Simulation summary

Compound & System & Theory & Remark & E$_{a}$ for diffusion [eV] \\
\hline
an extra F atom in amorphous W64B20N16 & in one cell, at the highest saddle of the easiest endless path, with nearby atoms B 1.95, W 2.01, W 2.10 Å away, without zero-point energy & DFT (r2SCAN) & not checked against measurements; a site's energy may be too low, if the glass itself settled; a most stable site has a host atom moved to another place, and a lower one may have been missed; one hop may have a higher saddle; for H in metallic glasses such barriers are mostly above the measured ones; a learned potential made the glass & 4.01 \\